r2SCAN predicts that an O atom (bonded to 1 Ga and 2 Zn; 3.58 Å from the defect) at interstitial H (charge +1; as a hydroxyl; nearest metals Ga at 2.4 Å, In at 2.6 Å, In at 2.8 Å, Zn at 2.9 Å and Ga at 3.1 Å) in amorphous InGaZnO4 (cooled at 270 K/ps) (remark: such values missed their lab check; a learned potential made the glass) has a ¹⁷O C_Q of -4.43 MHz and an electric-field-gradient (EFG) asymmetry η of 0.88.